We ran a dielectric-dependent hybrid + SOC on β-Ga2O3/β-Al0.25In0.25Ga1.5O3 on β-Ga2O3(010) and found that its CBO (second layer relative to the first layer) is 0.00390 eV, its computed band gap E_g of the first layer is 5.04 eV and its computed band gap E_g of the second layer is 5.02 eV.
When a W₀.₅Mo₀.₅Se₂/PtSeTe van der Waals heterostructure is calculated with r2SCAN+rVV10 with HSE06 band edges (remark: this method failed a lab check: barrier for holes), the VBO (bottom layer relative to the top layer) is 0.539 eV.